According to derived from HSE06 and from the Bethe-Salpeter equation (on r2SCAN's bands), TiBa$_{2}$SiO$_{6}$ (space group Cm, #8) has a S$_{1}$ exciton transition energy (minimum direct HSE06 gap − E$_{b}$) of 3.77 eV.
According to r2SCAN+rVV10, AgBiI4 (space group Imma) has a ΔE$_{f}$ of -0.4 eV per atom.
According to r2SCAN+rVV10, TiPdS$_{2}$ (space group P3m1, #156) has a theoretical bandgap of 0.1 eV.
At the evGW0 level, Cs2O2 (space group Immm) shows a theoretical bandgap of 4.1 eV.
At the hybrid DFT (HSE06) level, AlCsTe$_{2}$ (space group C2/c, #15) shows a theoretical minimum direct band gap of 3.10 eV and a theoretical band gap including spin-orbit coupling of 2.76 eV.
At the r2SCAN, from the optical spectrum level, OsNaO$_{2}$Cl$_{2}$ (space group Amm2, #38) shows an intraband plasma frequency of 4.42 eV.
According to r2SCAN+rVV10, W$_{3}$LiSe$_{9}$ (space group P1, #1) has an atomic volume of 23 Å^3/atom.
At the r2SCAN+rVV10 level, CaTeO$_{3}$ (space group P2$_{1}$/c, #14) shows a ΔE$_{f}$ of -2.2 eV per atom. When CaTeO3 (phase not stated) is measured, the formation enthalpy is -1123 kJ/mol.